Calculated properties

Q: What does r²SCAN+rVV10 give for adsorbed AsH3 on bare Cu(111) (coverage 1.14 per nm², intact)?
A: The minimum As-Cu distance between adsorbate As and surface Cu is 2.36 Å and the largest change in d(As–H) from the free to the adsorbed molecule is -0.007 Å.